Calculated properties

Q: What does transition-state theory on HSE06-D3(BJ)//r²SCAN+rVV10 give for the reaction O-ZrCl(OH)2* + H2O → O-Zr(OH)3* + HCl (co-reactant's ligand exchange; following O-H* + ZrCl4 → O-ZrCl3* + HCl and then O-ZrCl3* + H2O → O-ZrCl2(OH)* + HCl and then O-ZrCl2(OH)* + H2O → O-ZrCl(OH)2* + HCl; the grafted Zr is bonded to one O and one OH of the surface) on (101) face of α-cristobalite (SiO₂) bearing 4.9 single silanols (≡Si–OH) per square nanometre (1.63 nm² surface cell) (remark: r2SCAN+rVV10 missed its lab check on barriers; the products lie above the transition state; the saddle may be that of another motion)?
A: The log10 of the first-order rate constant in s⁻¹ for barrier crossing from the adsorbed state at 300 °C is 6.6 and the log10 of the first-order rate constant in s⁻¹ for barrier crossing from the adsorbed state at 400 °C is 7.5.